Simulation summary

- CuSiAsS (space group R3m, rhombohedral): DFT-r2SCAN in-plane (ab) electron effective mass 0.23 m₀, me* along c 0.48 m₀
- MoP₂ (space group C2/m, monoclinic): DFT-r2SCAN CIE L* 73, a* 0.00, b* value 1, CIE 1976 a,b chroma 1